## α-cristobalite SiO2(101) with 4.9 single silanols per nm², band of the O-H stretch of hydrogen-bonded OH bonded to Si (one mode per cell) at the reacting site before the step O-HfCl3* + MeOH → O-HfCl2(OMe)* + HCl (earlier: HfCl4 binds at O-H and loses Cl as HCl), 1.6 nm² cell
PBEsol results
avg. bond length (stretching bonds): 0.985 Å

## clean (100) face of silicon with p(2×2)-ordered buckled dimers, band of the C-C stretch of CH3 bonded to C (mixed with the N-C stretch of CH2 bonded to C and N; N-C stretch of CH3 bonded to N; the 2nd highest in wavenumber of 3 such; one mode per cell) at the reacting site after the step Hf(NEtMe)4 → Hf(NEtMe)3* + NEtMe*, slab model with a cell area of 1.2 nm²
rev-vdW-DF2 results
remark: the product may have lower forms
avg. bond length (stretching bonds): 1.528 Å

## OH-terminated amorphous InGaZnO4 (6.9 OH nm⁻²), band of the O-H stretch of OH bonded to Ga (one mode per cell) at the reacting site before the step O-SiH2(NEt2)* + H2O → O-SiH2(OH)* + HNEt2 (earlier: SiH2(NEt2)2 binds at O-H and loses NEt2 as HNEt2), slab model with a cell area of 1.2 nm²
rev-vdW-DF2 results
remark: one small patch, and a learned potential made the glass
avg. bond length (stretching bonds): 0.974 Å

## β-Si3N4(10-10) surface terminated with 4.5 NH2 and 4.5 NH per nm², band of the Si-N stretch of NH bonded to Hf and Si (mixed with the Si-N stretch of NH2 bonded to Si; one mode per cell) at the reacting site after the step N-H* + HfCl4 → N-HfCl3* + HCl, slab model with a cell area of 1.3 nm²
PBEsol results
remark: the product may have lower forms
avg. bond length (stretching bonds): 1.716 Å

## hydroxylated monoclinic HfO2(-111), with 2.3 terminal OH and 2.3 bridging OH per nm², band of the antisymmetric Hf-O stretch of OH bonded to two Hf (mixed with the Hf-F stretch of F bonded to Hf and W; one mode per cell) at the reacting site after the step O-H* + WF6 → O-WF5* + HF, 1.3 nm² cell
rev-vdW-DF2 results
remark: other bonds also changed, which the equation doesn't show; the product may have lower forms
avg. bond length (stretching bonds): 2.151 Å

## clean (111) surface of iridium, band of the C-C stretch of CH bonded to two C and Ru (the lower in wavenumber of 2 such; one mode per cell) at the reacting site after the step RuCp2 → Ru(C5H5)* + C5H5*, slab model with a cell area of 1.0 nm²
r²SCAN+rVV10 results
remark: the product may have lower forms
avg. bond length (stretching bonds): 1.426 Å
Cartesian force constant of the bonded pair projected onto the bond axis: 28.1 eV/Å²